Simulation summary

HSE06 run on K2B2Se7 [P-1], neutral Se vacancy (site 3 of 4), 44-atom cell, from the pure elements finished: energy of formation = 0.69 eV